Calculated properties

Formula, Symmetry, Theory, Net magnetic moment [μB/atom]
Li₃PtH₆ (lithium platinum hydride), P3̄m1, DFT-r2SCAN, 0.00